Simulation summary

According to DFT (r2SCAN), ScMn2 in Cmcm has a nearest neighbours (Mn–Mn) of 2.55 Å and a nearest neighbours (Sc–Mn) of 2.95 Å.

According to DFT (r2SCAN), K4AmNb5O15 (potassium americium niobium oxide) in C2/m, monoclinic has a nearest neighbours (Nb–O) of 1.98 Å, a nearest neighbours (Am–O) of 2.76 Å and a nearest neighbours (K–O) of 2.81 Å.

According to DFT (r2SCAN), siliceous ferrierite (silicon(IV) oxide) in Immm, orthorhombic has a nearest neighbours (Si–O) of 1.60 Å.

At the DFT (r2SCAN) level, intermetallic Mg3Pd4Ga7 in C2/m, monoclinic shows a nearest neighbours (Pd–Ga) of 2.47 Å and a nearest neighbours (Mg–Pd) of 2.61 Å.

At the DFT (r2SCAN) level, V12GaSi3 (vanadium gallium silicide) in Pmmm, orthorhombic shows a nearest neighbours (V–V) of 2.28 Å, a nearest neighbours (V–Si) of 2.60 Å and a nearest neighbours (V–Ga) of 2.63 Å.

At the r2SCAN+rVV10 level, K2La2US6 in C2/m shows a nearest neighbours (U–S) of 2.70 Å, a nearest neighbours (La–S) of 2.87 Å and a nearest neighbours (K–S) of 3.22 Å.

At the DFT (r2SCAN) level, intermetallic Sc4Ir7Sn6 in Im-3m, cubic shows a nearest neighbours (Ir–Sn) of 2.65 Å and a nearest neighbours (Sc–Ir) of 3.02 Å.

According to r2SCAN+rVV10, PbSn2Se2S in Fmm2, orthorhombic has a nearest neighbours (Sn–Se) of 2.86 Å and a nearest neighbours (Pb–S) of 2.91 Å.

According to DFT (r2SCAN), RuSe2 (ruthenium diselenide) in Pnnm, orthorhombic has a nearest neighbours (Ru–Se) of 2.46 Å.

At the DFT (r2SCAN) level, Rh2GeAs in Pmn21 shows a nearest neighbours (Rh–As) of 2.44 Å and a nearest neighbours (Rh–Ge) of 2.45 Å.

At the DFT (r2SCAN) level, Y3BiS2 (yttrium bismuth sulfide) in P-3m1, trigonal shows a nearest neighbours (Y–S) of 2.80 Å and a nearest neighbours (Y–Bi) of 3.09 Å.

At the DFT (r2SCAN) level, Li2Cr2TiS6 in C2/m shows a nearest neighbours (Cr–S) of 2.41 Å, a nearest neighbours (Ti–S) of 2.43 Å and a nearest neighbours (Li–S) of 2.59 Å.

According to DFT (r2SCAN), MgTiPt2Sb2 (magnesium titanium platinum antimonide) in I-42d, tetragonal has a nearest neighbours (Ti–Pt) of 2.63 Å, a nearest neighbours (Pt–Sb) of 2.68 Å and a nearest neighbours (Mg–Pt) of 2.78 Å.

According to DFT (r2SCAN), Cs2Na3InO4 in P21/c has a nearest neighbours (In–O) of 2.07 Å, a nearest neighbours (Na–O) of 2.27 Å and a nearest neighbours (Cs–O) of 2.97 Å.

According to DFT (r2SCAN), intermetallic Cu3Au4 in C2/m, monoclinic has a nearest neighbours (Cu–Cu) of 2.62 Å, a nearest neighbours (Cu–Au) of 2.64 Å and a nearest neighbours (Au–Au) of 2.67 Å.

According to DFT (r2SCAN), Y6PdAu5 in Cmmm has a nearest neighbours (Y–Au) of 3.05 Å and a nearest neighbours (Y–Pd) of 3.07 Å.